First-principles data

formula & symmetry & method & result \\
\hline
SmPm$_2$Rb$_3$S$_6$ & C2/m & r2SCAN+rVV10 shifted to the HSE06 gap & refractive index at 589 nm normal to the ab plane 2.18; RI at 589 nm (along a) 2.31; refractive index n$_b$ at 589 nm 2.31 \\
GaCaIO$_6$ & P$\bar{3}$1c & r2SCAN shifted to the HSE06 gap & refractive index at 589 nm (E ⊥ c) 1.85; refractive index along the c axis at 589 nm 1.80 \\
Tl4Tb3TmS8 & R-3m & r2SCAN+rVV10 shifted to the HSE06 gap & refractive index at 589 nm (E ⊥ c) 2.73; refractive index along the c axis at 589 nm 2.83 \\
ordered In$_{0.5}$Al$_{0.5}$Cl$_2$ & Pnma & r2SCAN+rVV10 shifted to the HSE06 gap & RI at 589 nm (along a) 1.88; refractive index n$_b$ at 589 nm 1.85; refractive index along the c axis at 589 nm 1.85 \\
TaRb$_3$PoSe$_3$ & R3m & r2SCAN shifted to the HSE06 gap + SOC & refractive index at 589 nm (E ⊥ c) 2.38; refractive index along the c axis at 589 nm 2.53 \\
BiSr$_3$As & P2$_1$/c & r2SCAN+rVV10 shifted to the HSE06 gap & n(589 nm) at 23° from c 3.29; refractive index n$_b$ at 589 nm 3.39; n(589 nm) at 32° from the a axis 3.72 \\
RaK$_4$H$_6$ & Cmcm & r2SCAN shifted to the HSE06 gap & RI at 589 nm (along a) 1.74; refractive index n$_b$ at 589 nm 1.71; refractive index along the c axis at 589 nm 1.70 \\
V$_2$CuRa$_2$F$_{12}$ & P1 & r2SCAN+U shifted to the HSE06 gap & n(589 nm) at 46° from the a axis 1.57; RI at 589 nm (vibration direction 28° from b) 1.60; n(589 nm) at 47° from the a axis 1.62 \\
VCrInF$_6$ & P312 & r2SCAN+U shifted to the HSE06 gap & refractive index at 589 nm (E ⊥ c) 1.77; refractive index along the c axis at 589 nm 1.68 \\
YbOCl & R-3m & r2SCAN+rVV10 shifted to the HSE06 gap & refractive index at 589 nm (E ⊥ c) 1.83; refractive index along the c axis at 589 nm 1.82 \\
ordered Na$_{1.5}$Li$_{0.5}$NpO$_3$ & P$\bar{1}$ & r2SCAN shifted to the HSE06 gap & n(589 nm) at 20° from the a axis 1.80; RI at 589 nm (vibration direction 7° from b) 1.96; n(589 nm) at 35° from c 1.99 \\
PdRbPSe$_4$ & I4/mcm & r2SCAN+rVV10 shifted to the HSE06 gap & refractive index at 589 nm (E ⊥ c) 2.20; refractive index along the c axis at 589 nm 2.90 \\